ScRu2 (P63/mmc); r2SCAN; density 8.48 g/cm³; energy above competing phases -32 meV/atom; cohesive energy 5.94 eV/atom; states at Fermi level 1.01 per eV per atom
Zr3Mn3SiAs2 (P-62m); r2SCAN; density 6.87 g/cm³; cohesive energy 5.00 eV/atom; states at Fermi level 0.476 per eV per atom
åkermanite (dicalcium magnesium disilicate); r2SCAN; density 2.97 g/cm³; energy above competing phases 21 meV/atom; cohesive energy 6.15 eV/atom; vs experimental value: density = 3 g/cm³ (akermanite, printed as specific gravity)
scandium rhodium silicide ScRhSi (Pnma); r2SCAN; density 6.12 g/cm³; energy above competing phases -78 meV/atom; cohesive energy 5.88 eV/atom; states at Fermi level 0.35 per eV per atom
NaGeSiH (P3m1); r2SCAN; density 2.91 g/cm³; energy above competing phases 5 meV/atom; cohesive energy 3.13 eV/atom
Ta3MnIn2 (P4mm); r2SCAN; density 12.33 g/cm³; energy above competing phases 172 meV/atom; cohesive energy 5.19 eV/atom; states at Fermi level 0.77 per eV per atom
ordered BaCd<sub>0.8</sub>Zn<sub>1.2</sub>O<sub>3</sub> (C2/m); r2SCAN; density 6.78 g/cm³; energy above competing phases 42 meV/atom; cohesive energy 4.11 eV/atom
TbTh<sub>2</sub>Al<sub>6</sub> intermetallic (C2/m); r2SCAN; density 6.29 g/cm³; energy above competing phases 35 meV/atom; states at Fermi level 0.39 per eV per atom